compound; space group; case; method; remark; result
Pb2CuO2Cl2; I4/mmm; -; DFT-PBE; -; density of electronic states g(E) within roughly 0.2 eV on either side of the Fermi level 0.146 states/eV per atom
TaMo5; Cmmm; +2% biaxial strain in the (001) plane; vdW-DF-cx; doubtful: the average over energy may be far from the value at the Fermi level itself, and can even change the other way; density of electronic states g(E) within roughly 0.2 eV on either side of the Fermi level 0.549 states/eV per atom
Mo2ReS5Se; -; 2D slab; WC; -; density of electronic states g(E) within roughly 0.2 eV on either side of the Fermi level 0.476 states/eV per atom
YPbPS; P4/mmm; -3% biaxial strain in the (001) plane; r2SCAN+rVV10; doubtful; density of electronic states g(E) within roughly 0.2 eV on either side of the Fermi level 0.039 states/eV per atom
NiAgCu2; I-4m2; -1.2% uniaxial strain along [110]; DFT-PBEsol; -; "density of electronic states g(E) within roughly 0.2 eV on either side of the Fermi level 0.472 states/eV per atom; ⟨vF⟩ 5.842 10⁵ m/s; E_strain 0.928 meV atom⁻¹; stress along the uniaxial loading direction (positive for tension) -1.948 GPa"
WC-type TaAs; -; -; DFT-PBE; -; density of electronic states g(E) within roughly 0.2 eV on either side of the Fermi level 0.149 states/eV per atom
LaBi3; Pm-3m; -; DFT-PBE; doubtful; "density of electronic states g(E) within roughly 0.2 eV on either side of the Fermi level 0.609 states/eV per atom; ⟨vF⟩ 6.991 10⁵ m/s"
VWC; Pmn21; -1.6% uniaxial strain along [100]; DFT-PBE; -; "density of electronic states g(E) within roughly 0.2 eV on either side of the Fermi level 0.538 states/eV per atom; E_strain 3.783 meV atom⁻¹; stress along the uniaxial loading direction (positive for tension) -6.338 GPa"
Ga2NP; P3m1; -; DFT-r2SCAN; -; density of electronic states g(E) within roughly 0.2 eV on either side of the Fermi level 0.057 states/eV per atom
TiNbC2; P4/mmm; +4.5% biaxial strain in the (001) plane; AM05; -; "density of electronic states g(E) within roughly 0.2 eV on either side of the Fermi level 0.350 states/eV per atom; ⟨vF⟩ 6.115 10⁵ m/s"
NaTl-type LiIn; -; -; DFT-r2SCAN; -; density of electronic states g(E) within roughly 0.2 eV on either side of the Fermi level 0.149 states/eV per atom
Ni3Ag3Sn2; Pm; -; DFT-r2SCAN; -; density of electronic states g(E) within roughly 0.2 eV on either side of the Fermi level 0.453 states/eV per atom
La3Ni2B2N3; I4/mmm; -2.4% biaxial strain in the (001) plane; rSCAN; -; density of electronic states g(E) within roughly 0.2 eV on either side of the Fermi level 0.443 states/eV per atom
AuAlNI; R3m; -; DFT (LDA); doubtful: it relaxed to a cell whose proportions differ from the given one's by over 8%; "density of electronic states g(E) within roughly 0.2 eV on either side of the Fermi level 0.411 states/eV per atom; ⟨vF⟩ 5.519 10⁵ m/s"
NaCrN2; I-42d; -; DFT-r2SCAN; -; "density of electronic states g(E) within roughly 0.2 eV on either side of the Fermi level 0.277 states/eV per atom; near-EF spin polarization 100 %; highest spin magnetic moment among all atomic sites 1.313 Bohr magnetons"
NbCo2; Fd-3m; -1% biaxial strain in the (111) plane; DFT-PBEsol; -; "density of electronic states g(E) within roughly 0.2 eV on either side of the Fermi level 1.522 states/eV per atom; E_strain 4.110 meV atom⁻¹; average in-plane normal stress (+ tensile, − compressive) -5.258 GPa"
Ga3AlN3As; P3m1; -; TPSS; -; density of electronic states g(E) within roughly 0.2 eV on either side of the Fermi level 0.157 states/eV per atom
Na2Mg2CSe; Pmm2; -; DFT-r2SCAN; -; density of electronic states g(E) within roughly 0.2 eV on either side of the Fermi level 0.044 states/eV per atom
RhCu3; Cmme; -; WC; -; density of electronic states g(E) within roughly 0.2 eV on either side of the Fermi level 0.710 states/eV per atom
LiTi3S6; P-3m1; -; PBE+D3(BJ); -; density of electronic states g(E) within roughly 0.2 eV on either side of the Fermi level 0.358 states/eV per atom
Heusler NbRu2Al; -; at 4.5 GPa; DFT-r2SCAN; -; density of electronic states g(E) within roughly 0.2 eV on either side of the Fermi level 0.044 states/eV per atom
Pd; Fm-3m; at 2.5 GPa; RPBE+SOC; -; "density of electronic states g(E) within roughly 0.2 eV on either side of the Fermi level 2.014 states/eV per atom; ⟨vF⟩ 2.929 10⁵ m/s"
NiAs-type MoN; -; +0.75% biaxial strain in the (11-20) plane; DFT-PBEsol; -; "density of electronic states g(E) within roughly 0.2 eV on either side of the Fermi level 0.475 states/eV per atom; ⟨vF⟩ 6.883 10⁵ m/s; E_strain 2.581 meV atom⁻¹; average in-plane normal stress (+ tensile, − compressive) 5.770 GPa"
FeMn2CSi; P4/mmm; -; DFT-PBE; -; "density of electronic states g(E) within roughly 0.2 eV on either side of the Fermi level 0.796 states/eV per atom; near-EF spin polarization -43.76 %; highest spin magnetic moment among all atomic sites 0.951 Bohr magnetons"